Formula; Space group; Theory; States at the Fermi level [per eV per atom]
InAu6Mg3; No. 11; DFT (r2SCAN); 0.25
Ga3Zn3Ti2; No. 47; DFT (r2SCAN); 0.31